Computed values

| formula | symmetry | functional | remark | ΔHf [eV per atom] |
|---|---|---|---|---|
| HfNbZnC | P-3m1, no. 164 | r2SCAN+SOC | - | -0.53 |
| Sr3CaAu4Sb4 | Fmm2, no. 42 | PET-OMAD-S (machine-learned potential) | - | -0.83 |
| In3Ga2N5 | I-4m2, no. 119 | WC | doubtful: it includes the strain energy of another functional's geometry | -0.35 |
| grumiplucite (HgBi2S4) | C2/m, no. 12 | PET-OMat-S+D3(BJ) (machine-learned potential) | - | -0.42 |
| Sc3PdGa5 | P-62m, no. 189 | r2SCAN+D3(BJ) | - | -0.83 |
| RbCa2BO3Br2 | R32 | SevenNet-l3i5 (machine-learned potential) | - | -2.48 |
| CdZn4SSe4 | I-4m2, no. 119 | r2SCAN meta-GGA | - | -0.84 |
| Zr3C | Immm, no. 71 | r2SCAN meta-GGA | - | -0.50 |